Computed values

Calculations on CaCu3Co4O12 (Im-3) with r2SCAN meta-GGA (remark: the magnetic order is undecided) yield a highest magnetic moment on any atom of 0.16 μ_B, a μ_0M_s of 0.07 T and an unsigned degree of spin polarisation at EF of 97 %.
With r2SCAN+U, we obtain for pyroxmangite (manganese metasilicate) (P1̄) (remark: the magnetic order is undecided) a highest magnetic moment on any atom of 4.26 μ_B, a μ_0M_s of 0.00 T and a magnetic energy difference ΔE = E_other − EFM (lowest-energy other order) of -7 meV per magnetic atom.
Calculations on Cu₃F₁₂MgRb₄ (Im3̄) with r2SCAN meta-GGA yield a highest magnetic moment on any atom of 0.77 μ_B, a μ_0M_s of 0.13 T and a magnetic energy difference ΔE = E_other − EFM (lowest-energy other order) of 3 meV per magnetic atom.
With r2SCAN meta-GGA, we obtain for MgN₂Ta (P6₃/mmc) (remark: the magnetic order is undecided) a highest magnetic moment on any atom of 0.25 μ_B, a μ_0M_s of 0.20 T, an unsigned degree of spin polarisation at EF of 61 % and a magnetic energy difference ΔE = E_other − EFM (lowest-energy other order) of 0.0 meV per magnetic atom.